Computed values

Q: What does HSE06 give for a neutral rhodium monovacancy in hexagonal ScRh₃B₄ (space group No. 176) (32-atom supercell)?
A: The density of states within about 0.4 eV of the Fermi level is 0.174 states/eV per atom.

Q: What does HSE06 give for the (10-10) surface of trigonal Cd₅ZnTe₆ (space group No. 157) (13.6-Å-thick slab)?
A: The calculated band gap is 2.17 eV.

Q: What does PBEsol give for the (100) surface of orthorhombic In₃B₂PAs₄ (space group No. 44) (7.6-Å-thick slab)?
A: The work function is 4.53 eV.

Q: What does r²SCAN give for the (010) surface of Cu3AsTe4 (space group Pmn21) (14.3 Å film)?
A: The mean distance to the nearest neighbour is 2.545 Å, the distance between the film's outermost nuclei is 12.55 Å and the shortest distance between two atoms is 2.469 Å.

Q: What does PBEsol give for a neutral strontium monovacancy in monoclinic SrRuCuO₅ (space group No. 15) (32-atom supercell)?
A: The density of states within about 0.4 eV of the Fermi level is 0.590 states/eV per atom.

Q: What does PBEsol give for BaAu3Ge (space group P4/nmm)?
A: The density of states within about 0.4 eV of the Fermi level is 0.382 states/eV per atom.

Task: estimate the r²SCAN result for tetragonal NiCuAl (space group No. 107).
Answer: volume 11.8 Å³/atom

Q: What does r²SCAN+D3(BJ) give for a neutral chlorine monovacancy in rhombohedral Y₂GeCl₂ (space group No. 166) (35-atom host supercell, chemical potentials taken from the elemental phases)?
A: The formation energy is 4.73 eV.

Task: estimate the r²SCAN result for germanium incorporated on the indium sublattice (site 1 of 2) in rhombohedral ZnIn₂MnO₆ (space group No. 146) (sublattice concentration 1/8).
Answer: calculated widest gap near the Fermi level 1.984 eV and calculated gap between filled and empty levels 0.000 eV

Q: What does HSE06 give for a neutral phosphorus antisite on the bismuth site in tetragonal La₂Sc₂Bi₂P (space group No. 139) (35-atom host supercell, chemical potentials taken from the elemental phases) (remark: doubtful: it includes the strain energy of another functional's geometry)?
A: The formation energy is 0.22 eV.

Q: What does r²SCAN give for monoclinic Pb₃Se₂Te (space group No. 10)?
A: The volume is 31.3 Å³/atom.

Q: What does PBEsol give for the (001) surface of orthorhombic thallous triiodide (space group No. 62) (4.8-Å-thick slab)?
A: The surface energy is 0.08 J/m2.

Q: What does PET-MAD-S 1.6 (machine-learned potential) give for rhenium incorporated on the tungsten sublattice in tetragonal tungstia (space group No. 129) (sublattice concentration 1/8)?
A: The substitution energy is 2.27 eV.

Task: estimate the N12 result for orthorhombic Ti₃SiC (space group No. 62).
Answer: calculated band gap 0.00 eV

Q: What does AM05 give for the (110) surface of tetragonal Hf₃Se (space group No. 82) (15.3-Å-thick slab)?
A: The density of states within about 0.2 eV of the Fermi level is 0.792 states/eV per atom.

Q: What does MACE-MPA-0 (machine-learned potential) give for cobalt incorporated on the titanium sublattice in beta-Ti₃Au (space group No. 223) (sublattice concentration 1/24)?
A: The substitution energy is 0.21 eV.